Computed values

| formula | space group | theory | result |
|---|---|---|---|
| calcium monotelluride | Pm-3m | r²SCAN+SOC | valence spin splitting 0.00 meV; valence spin splitting coefficient α 0.00 eV Å; conduction spin splitting 0.00 meV; conduction spin splitting coefficient α 0.00 eV Å |
| Cl6 Cs1 Hg1 Ta1 | P312 | r²SCAN+SOC | valence spin splitting 5 meV; conduction spin splitting 15 meV; conduction spin splitting coefficient α 0.17 eV Å |
| ordered NaNbSe<sub>1.5</sub>S<sub>0.5</sub> | P3m1 | r²SCAN+SOC | valence spin splitting 0.00 meV; conduction spin splitting 8 meV |
| CdSb-type zinc monoantimonide | - | r²SCAN+SOC | valence spin splitting 0.00 meV; valence spin splitting coefficient α 0.00 eV Å; conduction spin splitting 0.00 meV; conduction spin splitting coefficient α 0.00 eV Å |
| Cu2 Ge1 S4 Sr1 | I-42m | r²SCAN+SOC | valence spin splitting 0.00 meV; conduction spin splitting 0.00 meV |
| C<sub>20</sub>H<sub>17</sub>NO<sub>8</sub>S<sub>2</sub> | P1 | r²SCAN+SOC | valence spin splitting 0.00 meV; conduction spin splitting 0.00 meV |
| Ag1 As1 Ca1 | P4/nmm | r²SCAN+SOC | valence spin splitting 0.00 meV; valence spin splitting coefficient α 0.00 eV Å; conduction spin splitting 0.00 meV; conduction spin splitting coefficient α 0.00 eV Å |
| ordered Sn<sub>0.5</sub>Ge<sub>0.5</sub>S | Pmc2<sub>1</sub> | r²SCAN+SOC | valence spin splitting 0.00 meV; valence spin splitting coefficient α 0.05 eV Å; conduction spin splitting 18 meV |
| F7 K3 Mg2 | I4/mmm | r²SCAN+SOC | valence spin splitting 0.00 meV; valence spin splitting coefficient α 0.00 eV Å; conduction spin splitting 0.00 meV; conduction spin splitting coefficient α 0.00 eV Å |
| C<sub>12</sub>H<sub>8</sub>FN<sub>3</sub> | P-1 | r²SCAN+SOC | valence spin splitting 0.00 meV; valence spin splitting coefficient α 0.00 eV Å; conduction spin splitting 0.00 meV; conduction spin splitting coefficient α 0.00 eV Å |
| Ag2 Pb2 S6 U1 | C2/m | r²SCAN+SOC | valence spin splitting 0.00 meV; valence spin splitting coefficient α 0.00 eV Å; conduction spin splitting 0.00 meV; conduction spin splitting coefficient α 0.00 eV Å |
| Ga1 Ir1 Li1 Ta1 | F-43m | r²SCAN+SOC | valence spin splitting 150 meV; conduction spin splitting 0.00 meV; conduction spin splitting coefficient α 0.21 eV Å |
| RbCON4H | P-1 | r²SCAN+SOC | valence spin splitting 0.00 meV; valence spin splitting coefficient α 0.00 eV Å; conduction spin splitting 0.00 meV; conduction spin splitting coefficient α 0.00 eV Å |
| B1 F1 H2 Mg3 O5 | Pm | r²SCAN+SOC | valence spin splitting 0.00 meV; conduction spin splitting 0.00 meV |
| C<sub>17</sub>H<sub>17</sub>N<sub>3</sub> | P-1 | r²SCAN+SOC | valence spin splitting 0.00 meV; valence spin splitting coefficient α 0.00 eV Å; conduction spin splitting 0.00 meV; conduction spin splitting coefficient α 0.00 eV Å |
| Dion–Jacobson RbLaNb<sub>2</sub>O<sub>7</sub> | Imma | r²SCAN+SOC | valence spin splitting 0.00 meV; valence spin splitting coefficient α 0.00 eV Å; conduction spin splitting 0.00 meV; conduction spin splitting coefficient α 0.00 eV Å |
| barium disilicate | C2/c | r²SCAN+SOC | valence spin splitting 0.00 meV; valence spin splitting coefficient α 0.00 eV Å; conduction spin splitting 0.00 meV; conduction spin splitting coefficient α 0.00 eV Å |
| C<sub>14</sub>H<sub>15</sub>N<sub>5</sub>O<sub>6</sub> | Pc | r²SCAN+SOC | valence spin splitting 0.00 meV; conduction spin splitting 0.00 meV |
| C<sub>6</sub>H<sub>16</sub>FeN<sub>2</sub>O<sub>6</sub>P<sub>2</sub> | P-1 | r²SCAN+SOC | valence spin splitting 0.00 meV; valence spin splitting coefficient α 0.00 eV Å; conduction spin splitting 0.00 meV; conduction spin splitting coefficient α 0.00 eV Å |
| B6 Cd1 O18 Sr6 Zr1 | R-3 | r²SCAN+SOC | valence spin splitting 0.00 meV; valence spin splitting coefficient α 0.00 eV Å; conduction spin splitting 0.00 meV; conduction spin splitting coefficient α 0.00 eV Å |
| C6 Cs2 K1 N6 Rh1 | P2<sub>1</sub>/c | r²SCAN+SOC | valence spin splitting 0.00 meV; valence spin splitting coefficient α 0.00 eV Å; conduction spin splitting 0.00 meV; conduction spin splitting coefficient α 0.00 eV Å |
| gallium sesquitelluride | Imm2 | r²SCAN+SOC | valence spin splitting 4 meV; valence spin splitting coefficient α 0.23 eV Å; conduction spin splitting 38 meV |
| Ac1 Na1 S4 Sr2 | P2/m | r²SCAN+SOC | valence spin splitting 0.00 meV; valence spin splitting coefficient α 0.00 eV Å; conduction spin splitting 0.00 meV; conduction spin splitting coefficient α 0.00 eV Å |
| FeOCl-type zirconium chloronitride | - | r²SCAN+SOC | valence spin splitting 0.00 meV; valence spin splitting coefficient α 0.00 eV Å; conduction spin splitting 0.00 meV; conduction spin splitting coefficient α 0.00 eV Å |
| C<sub>30</sub>H<sub>28</sub>N<sub>2</sub>O<sub>4</sub> | P-1 | r²SCAN+SOC | valence spin splitting 0.00 meV; valence spin splitting coefficient α 0.00 eV Å; conduction spin splitting 0.00 meV; conduction spin splitting coefficient α 0.00 eV Å |
| C19H11BrN2O3 | P-1 | r²SCAN+SOC | valence spin splitting 0.00 meV; valence spin splitting coefficient α 0.00 eV Å; conduction spin splitting 0.00 meV; conduction spin splitting coefficient α 0.00 eV Å |
| Cl1 F6 Ge1 Tl1 | P1 | r²SCAN+SOC | valence spin splitting 7 meV; conduction spin splitting 0.00 meV; conduction spin splitting coefficient α 0.09 eV Å |
| Ba6 Cl1 F2 N3 | P-3m1 | r²SCAN+SOC | valence spin splitting 0.00 meV; valence spin splitting coefficient α 0.00 eV Å; conduction spin splitting 0.00 meV; conduction spin splitting coefficient α 0.00 eV Å |
| YRhZn4 | F-43m | r²SCAN+SOC | valence spin splitting 13 meV; conduction spin splitting 0.00 meV; conduction spin splitting coefficient α 0.09 eV Å |
| C<sub>14</sub>H<sub>14</sub>O<sub>2</sub>S<sub>2</sub> | C2/c | r²SCAN+SOC | valence spin splitting 0.00 meV; valence spin splitting coefficient α 0.00 eV Å; conduction spin splitting 0.00 meV; conduction spin splitting coefficient α 0.00 eV Å |
| barium hexafluoronickelate(IV) | R-3m | r²SCAN+SOC | valence spin splitting 0.00 meV; valence spin splitting coefficient α 0.00 eV Å; conduction spin splitting 0.00 meV; conduction spin splitting coefficient α 0.00 eV Å |
| O7 Pd1 Y4 | P-1 | r²SCAN+SOC | valence spin splitting 0.00 meV; valence spin splitting coefficient α 0.00 eV Å; conduction spin splitting 0.00 meV; conduction spin splitting coefficient α 0.00 eV Å |